First-principles data

Within rev-vdW-DF2, CoCp(CO)2 adsorbed on Si-terminated CoSi2(111) precovered with 1.3 Co(Cp) per nm² (periodic surface cell of 1.49 square nanometres) (remark: this method missed its lab check on clean surfaces; an adsorbed state may be short-lived) is found to have an adsorption energy (negative values indicate binding) of -1.21 eV and a change in adsorption energy relative to the clean surface (positive = weaker binding) of 0.11 eV.
Interstitial chromium in ordered Hf0.5Zr0.5O2 (Pc, no. 7) (atomically ordered alloy, minimum-energy site along the migration pathway) was studied in hybrid DFT (HSE06) (remark: a rival form or path lies close; the supercell may bias an open shell's anisotropy; not checked against measurements), where its lowest principal elastic dipole moment at charge 0 (positive sign: defect expands the lattice) equals 12.7 eV, its intermediate eigenvalue of the elastic dipole tensor in charge state 0 (positive for lattice expansion) equals 14.9 eV and its largest principal value of the elastic dipole tensor in charge state 0 (positive for lattice expansion) equals 16.9 eV.
Al–CH3CH(CH2)CH3 bond scission in Al(CH3CH(CH2)CH3)2F* yielding Al(CH3CH(CH2)CH3)F* and CH3CH(CH2)CH3* on the Al/Co-terminated CoAl(110) slab was studied in RPBE//rev-vdW-DF2 (remark: an earlier saddle may be higher; no saddle was found on the path; the top lies below the separated reactants or products), where its maximum energy along the proposed reaction path, relative to the adsorbed reactant equals -0.09 eV and its peak energy of the proposed reaction pathway with respect to the gaseous reactant equals -0.23 eV.
gaseous MoO(Me-amd)2 (name: bis(N,N'-dimethylacetamidinato)oxomolybdenum) was studied in B2GP-PLYP-D3(BJ)//ωB97X-D3(BJ) (remark: not checked against measurements; the ion is at best metastable; a dipole-bound anion wouldn't show in this basis), where its electron affinity E(optimized neutral) − E(optimized anion) equals -0.63 eV.
a stack of MoS2, MoS2 and WS2 (bottom to top) in AbA CaC BcB stacking (site letters run upward, cations lowercase and anions uppercase, layers constrained to equal in-plane lattice constants) was studied in rev-vdW-DF2 (remark: not checked against measurements), where its VBM relative to the vacuum level above equals -5.465 eV and its conduction band minimum relative to the top vacuum level equals -4.354 eV.
Within r2SCAN+rVV10, InCl3 on Si(100)-(2×1) bearing an OH–H pair on every dimer in the same-side (non-alternating) arrangement along the row (molecular adsorption, coverage 0.85 nm⁻²) is found to have a length of the shortest adsorbate-to-surface In-O bond of 2.17 Å, a minimum H-bond length, surface O-H···Cl (H···acceptor distance) of 2.31 Å and a largest In-Cl bond length change upon adsorption of 0.063 Å.
a free-standing θ-Al2O3(100) slab (C2/m) with 6 cation layers (2×1 slab supercell, top and bottom each binding 1 NH3 per 33 Å² cell, (hkl) in the 11.8 × 2.9 × 5.6 Å setting) was studied in r2SCAN+rVV10 (remark: the same calculation in HSE06 missed its lab check; sensitive to the arrangement of H; the k-mesh can miss a band edge), where its ionisation energy from the bulk band edge (mean of both faces) equals 4.36 eV.
Within transition-state theory on r2SCAN+rVV10, MoOCl4 adsorbed on a full inhibitor layer of aniline (bound by aniline → C6H6N* + ½ H2; 2.6 per nm²), less one molecule per cell, on clean molybdenum (110) surface (1.54 nm² periodic slab model) (remark: not checked against measurements; with estimated vibrations) is found to have an Arrhenius activation energy of molecular desorption at 400 °C of 6.03 eV, a log10 of the prefactor of molecular desorption in s⁻¹ at 400 °C of 17.6, a log10 of the first-order rate constant for molecular desorption in s⁻¹ at 250 °C of -40.6, a log10 of the first-order rate constant for molecular desorption in s⁻¹ at 400 °C of -27.6 and a log10 of the first-order rate constant for molecular desorption in s⁻¹ at 550 °C of -19.4.
Ti-substituted HfO2 (monoclinic, P21/c) with a Ti cation fraction of 12.5% (coherent with the (111) plane of the polar phase at -2% biaxial strain, in its own most stable orientation, one SQS supercell (Hf28Ti4O64)) was studied in r2SCAN+rVV10 (remark: the monoclinic phase is strongly distorted), where its V per cation equals 33.57 Å3 and its mean in-plane stress (tensile positive) equals -4.2 GPa.
An In atom (with a share of the trapped electrons; neighbours O at 2.14, 2.17 and 2.20 Å; nearest metal Ga at 2.71 Å; 5.78 Å from the defect) at interstitial H (charge -1; as a hydroxyl; nearest metals Zn at 2.5 Å, In at 2.7 Å, Zn at 2.7 Å, In at 3.0 Å and Ga at 3.1 Å) in amorphous In-Ga-Zn oxide (In:Ga:Zn = 2:2:1) was studied in DFT (r2SCAN) (remark: not checked against measurements; a learned potential made the glass; metals trap two of the electrons, and in HSE06 such forms are almost never as stable as charge +1; without the cell's charged background, about 0.2 eV higher per unit of positive charge; with the core hole its sign may differ), where its In 1s XPS binding energy shift (initial-state approximation) referenced to the mean of all In sites in the defect-free film equals 0.34 eV and its defect-induced initial-state shift in the In 1s binding energy of the same atom equals -0.19 eV.
thermal ALD of Rh on Rh(111) from Rh(CH2CHCH2)(CO)2, then CH3CH2I, then H2 (doses: 10 Pa for 2 s then 100 Pa for 10 s then 100 Pa for 10 s, with 5 s purges) was studied in a mean-field microkinetic model on optB88-vdW//rev-vdW-DF2 (worse than guessing on published processes) (remark: this model missed its lab check; the model has no sink for the precursor's carbon, so any that stays limits growth; the window has gaps), where its bottom of the ALD process temperature window, scan of 50–400 °C equals 75 °C.
HN(CH3)2(ads) → N(CH3)2(ads) + H(ads) on HfSi(210) (Si termination, b < c < a setting) was studied in optB88-vdW//rev-vdW-DF2 (remark: the same calculation in rev-vdW-DF2 missed its lab check), where its barrier height from the adsorbed reactant to the transition state equals 1.12 eV and its apparent activation barrier, referenced to the gas-phase reactant equals -0.48 eV.
Within ωB97M-V/SMD//B3LYP-D4, the aqueous cleavage of the Sn-O bond of Sn(OH)3-OZn(OH)(H2O)2 (a cluster model of an oxide of In, Ga, Zn or Sn, such as IGZO or ITO) by HF2⁻ (3 further explicit waters, etchant at 1 mol/L, a path on which the metal first binds the new group) (remark: this method missed its lab check; the change with temperature is unreliable; the metal has fewer neighbors than in many solids, so may react far more easily than its film; the metal may hold too few waters; ωB97M-V's barriers on metals are below measured ones; forms with a further bridge, which can be much lower, were left out) is found to have a ΔG‡ at 80 °C (maximum rise in G from the reactants or any prior on- or off-path minimum) of 67.4 kJ mol⁻¹ and a log10(k_Eyring/s⁻¹) per bond at 80 °C with 1 mol/L etchant of 2.9.
the gas-phase reaction Li(OiPr) → Li(OH) + propene was studied in transition-state theory on r2SCAN-D4//PBE0-D3(BJ) (remark: not checked against measurements), where its base-10 logarithm of the high-pressure limiting rate constant (in s⁻¹) at 200 °C equals -12.8, its base-10 logarithm of the high-pressure limiting rate constant (in s⁻¹) at 300 °C equals -8.2 and its base-10 logarithm of the high-pressure limiting rate constant (in s⁻¹) at 400 °C equals -5.0.
A platinum-for-gallium substitution in β-gallium(III) oxide (C2/m, no. 12) (minimum-energy configuration at every charge state) was studied in hybrid DFT (HSE06) (remark: not checked against measurements), where its transition level ε(+/0) measured from the VBM equals 3.53 eV, its shift per unit pressure of the (+1/0) defect level measured from the valence band edge, ET − EV equals 21 meV/GPa and its rate of change with pressure of EC − ET for the (+1/0) level equals 25 meV/GPa.
a slab model of the orthorhombic Pca21 ZrO2 (100) surface (free-standing, 6 cation layers) (polar along c, each face carrying 1 HCl per 26 Å² surface cell) was studied in one-shot HSE06 on r2SCAN+rVV10 orbitals and geometries (remark: not checked against measurements), where its γ_surf (mean of both faces, relative to the crystal and free HCl at 0 K) equals 0.53 J m-2, its energy with respect to the bulk monoclinic (P21/c) phase and isolated HCl at 0 K equals 204.9 meV per cation, its relative energy of the parent bulk polymorph, referenced to bulk monoclinic P21/c equals 62.4 meV per cation and its mean HCl uptake energy per molecule, relative to the adsorbate-free film (negative if downhill) equals -1.350 eV.
Within transition-state theory on optB88-vdW//r2SCAN+rVV10 (no better than guessing on published processes), the initial uptake of (cyclopentadienyl)tris(dimethylamido)hafnium after the inhibitor C6H6 (100 Pa; a full layer wherever it stays) on bare W(110) vs. a-SiO2 (4.1 OH/nm²) (precursor supplied at 10 Pa) (remark: r2SCAN+rVV10 missed its lab check on sticking probabilities; first steps on ideal surfaces, not a film's selectivity; one patch of a glass that a learned potential made; the slab has a lower form; this approach missed its lab check on selectivity; uptake on W(110) is rough) is found to have an orders of magnitude by which uptake on W(110) is faster than on SiO2 at 150 °C of -16.2, an orders of magnitude by which uptake on W(110) is faster than on SiO2 at 250 °C of -15.2 and an orders of magnitude by which uptake on W(110) is faster than on SiO2 at 350 °C of -14.5.
Within RPBE on r2SCAN geometries, Cr_Ag at the ISF on the (111) plane in silver (Fm-3m, no. 225) (remark: not checked against measurements) is found to have a ΔE_seg (site adjacent to the fault plane, nearest position, negative = segregation favored) of 0.006 eV and an E_seg at the most stable site near the fault, negative for binding of 0.001 eV.
SiN(CH3)2 on Si-terminated h-MoSi2(10-11) was studied in r2SCAN+rVV10//rev-vdW-DF2 (remark: the same calculation in rev-vdW-DF2 missed its lab check), where its formation energy referenced to gas-phase CH4, NH3, SiH4 and H2 equals 0.34 eV.
The initial uptake of MoF6 with no inhibitor on bare Mo(110) versus methylated amorphous SiO2 (a model of SiOCH), with 2.8 Si-CH3 and 1.4 OH per nm² (precursor at 10 Pa) was studied in transition-state theory on rev-vdW-DF2//r2SCAN+rVV10 (no better than guessing on published processes) (remark: this method missed its lab check on sticking probabilities; first steps on ideal surfaces, not a film's selectivity; one patch of a glass that a learned potential made; the slab may have a lower form; this approach missed its lab check on selectivity; uptake on Mo(110) may be too high), where its orders of magnitude by which uptake on Mo(110) is faster than on SiOCH at 250 °C equals 9.6, its orders of magnitude by which uptake on Mo(110) is faster than on SiOCH at 400 °C equals 8.4 and its orders of magnitude by which uptake on Mo(110) is faster than on SiOCH at 550 °C equals 7.7.
Within r2SCAN on r2SCAN+rVV10 geometries, intact adsorbed benzotriazole on bare (110) face of NiAl (surface coverage 1.08 nm⁻²) is found to have a Φ_(surface+adsorbate) of 3.15 eV.
Within r2SCAN ΔSCF, interstitial O in cubic Y2O3 (Ia-3) (charge 0, atom: Y with 7 O at 2.25 to 2.43 Å, 2.4 Å from the defect) (remark: such values missed their lab check, which had only other elements) is found to have an Y 3d binding energy shift with respect to the corresponding site in the pristine bulk of 0.19 eV, an Y 3d XPS chemical shift vs. the mean of all yttrium sites in the defect-free crystal of 0.16 eV, an initial-state Y 3d binding-energy shift with respect to the corresponding site in the pristine crystal of 0.21 eV and a final-state relaxation contribution to the Y 3d BE shift from the perfect-lattice value at the same site of -0.02 eV.
Sb on N's site in beta-Si3N4 (P63/m) (on the N site with 3 Si neighbours at a mean 1.74 Å, net spin 0 μB at charge 0 and 1 μB at charge -1) was studied in DD-r2SCAN (remark: it has rearranged away from the named sites; one charge is never the lowest (negative U); such values missed their lab check), where its emission FWHM at 0 K for hole capture in charge state -1 equals 0.74 eV.
Within HSE06-D3(BJ)//r2SCAN+rVV10, the reaction O-H* + MoO2Cl2 → O-MoO2Cl* + HCl at a full inhibitor layer of bis(dimethylamino)dimethylsilane (bound by SiMe2(NMe2)2 + H* → SiC4H12N* + C2H7N; 0.7 per nm²) on methyl-terminated amorphous SiO2 with residual OH (2.8 Si-CH3 and 1.4 OH per nm²), a model of SiOCH (1.45 nm² periodic slab model) (remark: not checked against measurements; one patch of a glass that a learned potential made; the slab may have a lower form) is found to have a ΔE‡ relative to the separated reactants of 0.52 eV, an activation energy Ea referenced to the adsorbed state of 1.20 eV, a reaction energy with the products still adsorbed, referenced to the separated reactants of -0.12 eV and a reaction energy to the fully separated products, referenced to the separated reactants of 0.18 eV.